Computed values

amorphous InGaZnO4 of low density (4.75 g/cm³), Ga atom (bonded to 5 O at 1.88 to 2.03 Å), defect-free, quenched sample 3; LAK on r2SCAN geometries (remark: such values missed their lab check; a learned potential made the glass); C_Q (e²qQ/h) of ⁷¹Ga: -14.7 MHz